anatase O2Ti (space group I4_1/amd), Ni_{Ti} defect, charge +2, spin 1, about C2 symmetry, nucleus: Ti with 6 O at 1.81 to 2.16 Å, 2.16 Å from the atom with the most spin, mean of 2 alike
functional: hybrid DFT (HSE06)
remark: hardly checked against measurements for such a metal; a lower, rearranged state exists
principal value of A(⁴⁷Ti) with the smallest magnitude: 0.96 MHz
⁴⁷Ti hyperfine matrix eigenvalue with the second-largest absolute value: 1.12 MHz
⁴⁷Ti hyperfine matrix eigenvalue with the largest absolute value: 1.31 MHz
a_iso^core(⁴⁷Ti): -0.38 MHz